compound	space group	system	method	remark	Voronoi spin population of the atom [electrons]	site-projected net spin of s character (PAW sphere) [electrons]	Np↑ − Np↓ in the atom's PAW sphere [electrons]	d contribution to the site's PAW-sphere spin magnetisation [electrons]
diamond cubic silicon	Fd3̄m, cubic	defect pair of substitutional gold and substitutional selenium (Au_Si–Se_Si), charge +1, spin 1, about C3v symmetry, nucleus: Au with 3 Si at 2.40 Å and 1 Se at 2.74 Å, part of the defect and with the most spin	HSE	the ground state is unsure	0.374	-0.010	0.180	0.072